Computed values

* Ti3NbNi2 in Fmm2: hybrid DFT (HSE06) (remark: without LO-TO splitting) top optical phonon 314 cm-1
* BaScZn in P4/mmm: DFT-PBEsol (remark: without LO-TO splitting) top optical phonon 192 cm-1
* Cs2MgC2O6 in R-3m: MACE-MPA-0 (machine-learned potential) (remark: without LO-TO splitting) top optical phonon 1357 cm-1
* Sc2RhZn3 in R-3m: PET-OMat-S (machine-learned potential) (remark: without LO-TO splitting) top optical phonon 284 cm-1
* marcasite-type ruthenium diantimonide: DFT-PBEsol (remark: without LO-TO splitting) top optical phonon 249 cm-1
* V2Sn in I4/mmm, at 6 GPa: DFT-PBEsol (remark: without LO-TO splitting) top optical phonon 283 cm-1
* Y2PtAl3 in R-3m: DFT-PBEsol (remark: without LO-TO splitting) top optical phonon 377 cm-1
* Y2Ru3Pt in R-3m: DFT-PBEsol (remark: without LO-TO splitting) top optical phonon 258 cm-1
* Ca5VO6 in C2/m, uniaxial strain ∥ [010]: +1%: DFT-PBEsol (remark: not the ground state; without LO-TO splitting) top optical phonon 474 cm-1
* CsK2Tl2H5 in C2/m: DFT (r2SCAN) (remark: without LO-TO splitting) top optical phonon 770 cm-1
* Sn2GePb5 in Pm, (001) plane strained biaxially by +4.5%, remaining dimensions unchanged: DFT-PBEsol (remark: without LO-TO splitting) top optical phonon 152 cm-1
* Pd5Pt in P4/mmm, cell parameters taken from Pd5Ni: MACE-MPA-0 (machine-learned potential) (remark: without LO-TO splitting) top optical phonon 224 cm-1
* CaPdF6 in Fm-3m, +3% biaxial strain in the (111) plane: r2SCAN+D3(BJ) (remark: without LO-TO splitting) top optical phonon 629 cm-1
* InGaB2N4 in I-42m, at 4.5 GPa: DFT-PBEsol (remark: without LO-TO splitting) top optical phonon 912 cm-1
* Ca2FeCo3Si2P2 in C2, (001) plane strained biaxially by +2.4%, remaining dimensions unchanged: DFT-PBEsol (remark: without LO-TO splitting) top optical phonon 394 cm-1
* Fe3NiCo2 in Cmmm, cell parameters taken from Fe3PtCo2: PET-OMat-S (machine-learned potential) (remark: without LO-TO splitting) top optical phonon 241 cm-1
* MoRu2Zn in Fm-3m, at 10 GPa: hybrid DFT (HSE06) (remark: without LO-TO splitting) top optical phonon 264 cm-1
* BaCu2O2 in I41/amd: DFT-PBEsol (remark: without LO-TO splitting) top optical phonon 610 cm-1
* ordered Sn0.1Si0.3Ge0.6 in Cm: hybrid DFT (HSE06) (remark: without LO-TO splitting) top optical phonon 406 cm-1
* RhIrNi2Al4 in Pmm2: DFT-PBEsol (remark: without LO-TO splitting) top optical phonon 368 cm-1
* ordered In0.2Al0.8Sb in I-4: DFT (r2SCAN) (remark: without LO-TO splitting) top optical phonon 312 cm-1
* Ga3AlN3Sb in Cm, -1.2% biaxial strain in the (001) plane: PET-OMat-S (machine-learned potential) (remark: without LO-TO splitting) top optical phonon 571 cm-1
* L12 Mn3Ge in Pm-3m, +2% biaxial strain in the (001) plane: PET-OMat-S (machine-learned potential) (remark: without LO-TO splitting) top optical phonon 302 cm-1
* K3Ag3P2 in R-3m: DFT (r2SCAN) (remark: without LO-TO splitting) top optical phonon 314 cm-1